PBEsol gives the TaNb$_2$W$_8$(001) surface in C2/m (d$_{slab}$ = 13.7 Å) a vacuum work function of 3.98 eV.
rVV10 predicts that a 2D form of LuHCl in R$\bar{3}$m (2-layer) has a cleavage energy E$_{cl}$ of 0.32 J/m^2.
r2SCAN gives Ag on the Pd site (Ag$_{\mathrm{Pd}}$) in V$_5$Pd in C2/m (1 out of 4) a density of states within about 0.4 eV of the Fermi energy of 0.988 states/eV per atom.
r2SCAN gives Ag$_3$AuSn in Cm an elastic Debye temperature θ$_D$ of 137.3 K.
WC gives NaLiTeF$_6$ in P312 a hole effective mass (harmonic mean over directions) of 1.998 m0 and a max. Γ phonon freq. (computed cell) of 483.7 cm⁻¹.
PBEsol gives the TiMoSi(001) surface in Pnma (d$_{slab}$ = 12.0 Å) a calculated E$_{gap}$ of 0.00 eV.
r2SCANh gives Rb$_5$AgSb$_2$ in R$\bar{3}$m a calculated largest energy gap near the Fermi level of 1.500 eV and a calculated HOMO-LUMO gap of 1.500 eV.
HSE06 predicts that a neutral Te-on-Si antisite defect (Te$_{\mathrm{Si}}$) (4-fold site) in a sheet of silicon telluride (silicon-rich, 30 atoms/cell) (remark: doubtful: it includes the strain energy of another functional's geometry) has an E$_{form}$ of 1.30 eV.
PBEsol predicts that Cd3ZnS3Te in Cm has a minimum optical phonon frequency ω$_{min}$ at the Γ point (imaginary modes negative) of 30.18 cm⁻¹.
EAM (force field) gives the PtAu$_3$(11$\bar{2}$0) surface in P$\bar{6}$m2 (d$_{slab}$ = 7.0 Å) a surface energy σ of 0.72 J/m^2.
PBEsol gives barium polonide in Fm$\bar{3}$m an E$_f$ of -1.56 eV atom⁻¹.
PBEsol gives the neutral Sb self-interstitial (Sb$_{\mathrm{i}}$) in Ba$_2$AuSb in P4/mmm (32-atom host supercell) a density of states within about 0.4 eV of the Fermi energy of 0.441 states/eV per atom.
SCAN predicts that Pb on the In site (Pb$_{\mathrm{In}}$) (site 2 of 3) in In$_3$Al$_3$P$_5$As in P1 (1 out of 6) (remark: doubtful: it includes the strain energy of another functional's geometry) has a substitution energy E$_{sub}$ of 1.66 eV.
HISS predicts that the NaHgPS$_4$(100) surface in I$\bar{4}$ (d$_{slab}$ = 6.3 Å) (remark: doubtful: it includes the strain energy of another functional's geometry) has a surface energy σ of 0.12 J/m^2.
r2SCAN predicts that ordered La$_4$AlSbSe$_{1.5}$S$_{0.5}$ in C2/m has a density of states within about 0.4 eV of the Fermi energy of 0.504 states/eV per atom and an enthalpy of mixing ΔH$_{mix}$ from the P2/m end members La$_4$AlSbSe$_2$ and La$_4$AlSbS$_2$ of 0.950 meV per atom.
HISS gives BaPtIn$_5$ in P4/mmm a density of states within about 0.4 eV of the Fermi energy of 0.298 states/eV per atom.
LDA predicts that the (001) surface of V6Mo2Mn in C2/m (12.6 Å film) (remark: doubtful: it includes the strain energy of another functional's geometry) has a surface energy σ of 3.51 J/m^2.
r2SCAN+SOC gives Cs2TaBr6 in Fm-3m a density of states within about 0.2 eV of the Fermi energy of 0.977 states/eV per atom.
HSE06 gives KCdFBrCl in Pm an E$_f$ of -1.84 eV atom⁻¹.
HSE06 gives zirconium disulfide in P2$_1$/m an E$_f$ of -1.72 eV atom⁻¹. When ZrS2 (α, P-3m1) is measured, the formation enthalpy is -577.39 kJ/mol (298 K).
PBEsol gives the Rh$_3$Ni(111) surface in Pm$\bar{3}$m (d$_{slab}$ = 6.4 Å) a vacuum work function of 5.16 eV.
PBEsol predicts that the neutral Mg self-interstitial (Mg$_{\mathrm{i}}$) in ordered Mg$_{0.5}$Cd$_{0.5}$S in R3m (supercell size: 32 atoms, reference: pure elements) has an E$_{form}$ of 1.62 eV.
r2SCAN+SOC predicts that the HfAgGe$_2$(100) surface in P4/nmm (d$_{slab}$ = 5.8 Å) has a vacuum work function of 4.43 eV.
r2SCAN+SOC predicts that Sr on the Nb site (Sr$_{\mathrm{Nb}}$) (6-fold site) in Nb$_3$Si$_2$ in P4/mbm (1 out of 18) has a density of states within about 0.4 eV of the Fermi energy of 0.488 states/eV per atom.
r2SCAN predicts that the ordered Ba$_{0.5}$Ca$_{0.5}$Ni$_2$Ge(11$\bar{2}$0) surface in P$\bar{6}$m2 (d$_{slab}$ = 4.1 Å) has a surface energy σ of 1.16 J/m^2.
optPBE-vdW predicts that a (010) surface slab of TiW$_2$NbO$_8$ (~10 Å thick, indexed on the ordered crystal's axes, outermost O replaced by S) has a vacuum work function of 5.03 eV.
HSE06 gives magnesium boron nitride in P4/mmm a calculated largest energy gap near the Fermi level of 1.191 eV and a calculated HOMO-LUMO gap of 1.191 eV.
HSE06 predicts that LaYMg$_2$Cd$_4$ in P4/mmm has an E$_f$ of -0.36 eV atom⁻¹.
PBEsol predicts that Cr$_8$BC$_3$ in C2 has an E$_f$ of -0.13 eV atom⁻¹.
r2SCAN+SOC gives the BaPdO$_3$(110) surface in C2/m (d$_{slab}$ = 9.7 Å) a surface energy σ of 0.53 J/m^2.
N12 gives the MgHf$_2$Ni$_4$Al(10$\bar{1}$0) surface in P$\bar{3}$m1 (d$_{slab}$ = 10.7 Å) a calculated E$_{gap}$ of 0.00 eV.
r2SCAN predicts that Si substituting for Sb (site 2 of 3) in Y6Sb5Se in C2/m (1 in 15) has a length of lattice vector a of 7.513 Å, a b of 13.00 Å, a c-axis length of 7.497 Å, an average of the 6 shortest interatomic distances from the doping site of 2.929 Å and a change in cell volume per atom of -0.674 %.